Simulation summary

1. LiAu₂F₆ (P321): LAK (remark: doubtful: it includes the strain energy of another functional's geometry) formation enthalpy -1.56 eV/atom
2. C3H12AlN (R3m), +2.4% biaxial strain in the (11-20) plane: r²SCAN effective mass of electrons 1.52 m_0
3. CV₂ (P3̄m1), +1% (112̄0) biaxial strain: SCAN average vF 2.333 10⁵ m/s
4. Fe3Al (Fm-3m), -3.6% uniaxial strain along [111]: LDA (remark: doubtful) volume 10.4 Å^3/atom
5. Sn₂BiAsSe₅ (Cmc2₁): r2SCAN-L formation enthalpy -0.24 eV/atom
6. La₆FeBi₂ (P6̄2m): PET-OMat-S (machine-learned potential) volume 31.5 Å^3/atom
7. LaPd₂Al₂ (P4/nmm), +1.5% (001) biaxial strain: PET-OMAD-S (machine-learned potential) E_strained − E_unstrained 2.130 meV per atom, average in-plane normal stress (+ tensile, − compressive) 0.934 GPa
8. Mg₃Zn₃Se₅Te (P3m1), constrained to the Cd₃Zn₃Se₅Te lattice: HSE calculated band gap Eg 1.66 eV
9. Ca₂ScAgS₄ (P2/m): r²SCAN hole eff. mass (directional harmonic avg.) 0.605 m_0
10. Tl4Ga4SeSTe6 (Pm): BEEF-vdW (remark: doubtful: it includes the strain energy of another functional's geometry) formation enthalpy -0.22 eV/atom
11. HfMo₂N₂ (Immm): r2SCAN+SOC formation enthalpy -0.74 eV/atom
12. CdLa₂MnO₆ (R3), ordered, space group R3, 57% unlike pairs: GGA-PBEsol (remark: doubtful) hole eff. mass (directional harmonic avg.) 4.766 m_0
13. Mn₂NiMoO₆ (R3): r2SCAN-L (remark: doubtful) magnetic moment 0.79 μ_B/atom
14. SmAu₂Ge₂ (I4/mmm): PET-OMat-S (machine-learned potential) formation enthalpy -0.54 eV/atom
15. Co₃Ga (Cmcm), constrained to the Co₃Si lattice: LDA magnetic moment 0.83 μ_B/atom
16. half-Heusler YNiSb: r²SCAN Hill shear modulus 60.80 GPa, Hill Young's modulus EH 151.2 GPa, elastic constant C11 203.6 GPa, elastic constant C12 45.25 GPa, elastic constant C44 50.92 GPa